DFT results

* Cr2CSn in P63/mmc: HSE06 near-Fermi-level density of states (DOS, window half-width ≈ 0.2 eV) 0.164 states/eV per atom, spin polarization P close to the Fermi level 1.52 %, maximum atom-resolved spin moment 2.998 Bohr magnetons
* Ru2PtNi in Pmmm, No. 47: HSE06 (remark: doubtful: the average over energy may be far from the value at the Fermi level itself, and can even change the other way) near-Fermi-level density of states (DOS, window half-width ≈ 0.2 eV) 0.739 states/eV per atom
* Hf3Ga5 in Pmmm, No. 47: BLYP near-Fermi-level density of states (DOS, window half-width ≈ 0.2 eV) 0.520 states/eV per atom
* NbSiAs in P4/nmm, -1% biaxial strain in the (110) plane: PBEsol near-Fermi-level density of states (DOS, window half-width ≈ 0.2 eV) 0.193 states/eV per atom, orientationally averaged unscreened plasma frequency 2.284 eV, orientationally averaged ρλ figure of merit 41.80 10⁻¹⁶ Ω m², E_strain 4.188 meV per atom, avg. in-plane stress (+ = tension) -4.341 GPa
* Hf2CrIn in P4/mmm, No. 123, ε = +2.4% along [100], all other strain components zero: OFR2 near-Fermi-level density of states (DOS, window half-width ≈ 0.2 eV) 0.669 states/eV per atom, mean carrier speed at the Fermi energy 3.174 10⁵ m/s, E_strain 6.599 meV per atom, uniaxial normal stress (compression negative) 4.827 GPa
* Zr2ZnC in P63/mmc: optB86b-vdW near-Fermi-level density of states (DOS, window half-width ≈ 0.2 eV) 0.790 states/eV per atom
* Pt2CuAl in Fm-3m: r2SCAN near-Fermi-level density of states (DOS, window half-width ≈ 0.2 eV) 0.439 states/eV per atom, mean carrier speed at the Fermi energy 6.605 10⁵ m/s, ΔE (vs. P4/mmm phase) 39.46 meV per atom
* MoNiSi2 in P4/nmm: PBEsol near-Fermi-level density of states (DOS, window half-width ≈ 0.2 eV) 0.235 states/eV per atom, G_VRH 117.4 GPa, Hill Young's modulus EH 296.8 GPa, elastic stiffness coefficient c11 333.0 GPa, elastic stiffness coefficient c12 176.3 GPa, elastic stiffness coefficient c13 137.3 GPa